Simulation summary

According to r2SCAN, Ca2PtNiO6 (R-3) (remark: doubtful: it includes the strain energy of another functional's geometry) has a ΔEf of -1.78 eV/atom.

According to r2SCAN, Bi2CaNbO6 (R3) has a ΔEf of -2.16 eV/atom.